First-principles data

Q: What does r2SCAN+SOC give for a neutral Ga antisite on the Ir site in Ti3Ir2CuGaAl2 in Amm2 (27 atoms/cell)?
A: The DOS near EF (about ±0.4 eV) is 0.531 states/eV per atom.

Q: What does r2SCAN+D3(BJ) give for a neutral Zr antisite on the Ti site (site 1 of 4) in ZrTi4NbN6 in P3m1 (48 atoms/cell) (remark: doubtful: the cells may differ in a second way, such as a distortion that only some of them made, so their differences needn't come from the stated change)?
A: The DOS near EF (about ±0.4 eV) is 0.382 states/eV per atom.

Q: What does DFT-r2SCAN give for a Sn-on-Ga substitution in Ba2Mg6Ga3 in P31m (1 of 9 replaced)?
A: The DOS near EF (about ±0.4 eV) is 0.596 states/eV per atom.

Q: What does DFT-r2SCAN give for a neutral vacancy on the Hf sublattice in Hf2ZrNi4Si4 in C2/m (33 atoms/cell)?
A: The DOS near EF (about ±0.4 eV) is 0.457 states/eV per atom.

Q: What does DFT-PBEsol give for an As-on-Si substitution (6-fold site) in ScIr6Si4 in P-6m2 (1 of 12 replaced)?
A: The DOS near EF (about ±0.4 eV) is 0.349 states/eV per atom.

Q: What does DFT-PBEsol give for a Nb-on-Sn substitution in Ti3Sn in Pm-3m (1 of 8 replaced)?
A: The DOS near EF (about ±0.4 eV) is 1.339 states/eV per atom.

Q: What does DFT-PBEsol give for Zr substituting for Y in CaYRh4Ge4 in P4/mmm (1 in 4)?
A: The DOS near EF (about ±0.4 eV) is 0.422 states/eV per atom.

Task: estimate the DFT-r2SCAN result for Hf6Zr2Mn in P-62m.
Answer: DOS near EF (about ±0.4 eV) 1.075 states/eV per atom

Task: estimate the DFT-PBEsol result for a Sn-on-Mg substitution (13-fold site) in Mg2Ga in P-62c (doped with 8.33% tin).
Answer: DOS near EF (about ±0.4 eV) 0.349 states/eV per atom

Task: estimate the OFR2 result for a neutral vacancy on the In sublattice in Ti3InN2 in P6_3/mmc (48 atoms/cell).
Answer: DOS near EF (about ±0.4 eV) 0.570 states/eV per atom

Q: What does DFT-PBEsol give for Sn substituting for Bi in Sc4BiS2 in P21/m (1 in 4)?
A: The DOS near EF (about ±0.4 eV) is 0.624 states/eV per atom.

Task: estimate the DFT-HSE06 result for Be substituting for Co in L12 TaCo3 in Pm-3m (16.7% Be).
Answer: DOS near EF (about ±0.4 eV) 0.276 states/eV per atom

Task: estimate the DFT-r2SCAN result for a sheet of NbSn2S6.
Answer: DOS near EF (about ±0.4 eV) 0.262 states/eV per atom

Q: What does HISS give for a neutral C vacancy in Sc3PtC in Imma (30-atom cell)?
A: The DOS near EF (about ±0.4 eV) is 0.546 states/eV per atom.

Task: estimate the DFT-r2SCAN result for Ga substituting for Ge (next to 2 Ge and 6 Sc) in ScGe2 in Cmcm (1 in 36).
Answer: DOS near EF (about ±0.4 eV) 0.399 states/eV per atom

Q: What does rVV10 give for a neutral vacancy on the Te sublattice (site 1 of 2) in Pt5S2Se6Te2 in Cm (30 atoms/cell)?
A: The DOS near EF (about ±0.4 eV) is 0.366 states/eV per atom.